Simulation summary

Crystal & System & Functional & Remark & Nuclear quadrupole coupling constant C_Q of ⁶⁷Zn [MHz] & Electric field gradient asymmetry parameter \\
\hline
amorphous indium zinc oxide with an atomic In:Zn ratio of 1:1 & Zn atom (bonded to 4 O; 3.46 Å from the defect) at an O vacancy (charge 0; the missing O was bonded to 1 In and 2 Zn; nearest metals Zn at 1.7 Å, In at 1.8 Å, Zn at 2.3 Å, Zn at 3.4 Å and Zn at 3.5 Å) & r2SCAN meta-GGA & such values missed their lab check; a learned potential made the glass; the structure isn't a minimum in HSE06 & 33.4 & 0.60 \\